1. SnGe5Si2 (P3m1), neutral Si-on-Ge antisite (site 5 of 5), 32-atom cell, from the pure elements: SevenNet-l3i5 (machine-learned potential) energy of formation 0.3 eV
2. wurtzite ZnTe(11-20) surface, 8.5 Å film: PBE+D3(BJ) E_vac − E_VBM 5.1 eV; vs measured: ZnTe (phase not stated): ionisation energy 5.76 eV (photothreshold)
3. WMo2 (Fmmm): PW91 enthalpy of formation 0.0 eV/atom
4. 2H-VS2 (P63/mmc): DFT-LDA (remark: doubtful: it includes the strain energy of another functional's geometry) enthalpy of formation -1.1 eV/atom
5. ZrTiGeSi3(100) surface (C2), 6.5 Å film: DFT (PBE) (remark: doubtful: it includes the strain energy of another functional's geometry) surface energy γ 1.6 J/m²
6. Hf3ZrO8 (P1): DFT (PBE) theoretical largest energy gap near the Fermi level 3.917 eV, theoretical E_gap (HOMO-LUMO) 3.917 eV
7. Cd2SeTe (P3m1), (11-20) surface, 6.7 Å film: DFT (PBEsol) EA 3.9 eV
8. NiSi(010) surface (Pmmn), 9.8 Å film: DFT (PBEsol) electronic DOS in a window of about ±0.2 eV centered on the Fermi energy 0.358 states/eV per atom
9. Co(110) surface (Fm-3m), 8.7 Å film: r2SCAN meta-GGA theoretical bandgap 0.0 eV; vs measured: bulk Co (A1, Fm-3m): band gap 0 eV (metallic, no gap)
10. TaWMoP3 (Amm2): PET-MAD-S 1.6 (machine-learned potential) compression modulus 207 GPa
11. Na2PdC2(11-20) surface (P-3m1), 6.7 Å film: PET-MAD-S 1.6+D3(BJ) (machine-learned potential) surface energy γ 0.6 J/m²
12. fluorite-type NiSi2(111) surface, 9.4 Å film: DFT (PBEsol) electronic DOS in a window of about ±0.2 eV centered on the Fermi energy 0.322 states/eV per atom
13. half-Heusler LiZnAs: DFT-LDA (remark: doubtful) total (electronic + ionic) dielectric constant 18; vs measured: static permittivity 10 (zincblende)
14. gamma-TiCu(001) surface (P4/nmm), 11.7 Å film: DFT-LDA work function Φ 3.6 eV
15. Ni2GeSi(010) surface (P21/m), 3.4 Å film: r2SCAN meta-GGA (remark: doubtful: it includes the strain energy of another functional's geometry) surface energy γ 1.4 J/m²
16. TiPtSi2 (Pmn21), (100) surface, 8.1 Å film: DFT (PBE) electronic DOS in a window of about ±0.2 eV centered on the Fermi energy 0.482 states/eV per atom